## Hf1 O4 Zr1(111) surface (space group Pban)
r2SCAN results
ionization energy: 7.17 eV

## Li1 N3 Th2(013) surface (space group Immm)
r2SCAN results
ionization energy: 3.99 eV

## Gd2 O10 Rb5 Sc3(151) surface (space group C2/m)
r²SCAN+rVV10 results
ionization energy: 3.52 eV

## Bi1 Cl1 Hg1 O2(100) surface (space group P2$_1$/m)
r²SCAN+D4 results
ionization energy: 6.78 eV

## Cu1 Li1 S4 Si1 Zn1(010) surface (space group Pc)
r2SCAN results
ionization energy: 5.28 eV

## Ge5 O14 Tl8(10$\bar{1}$4) surface (space group R$\bar{3}$c)
r2SCAN results
ionization energy: 5.45 eV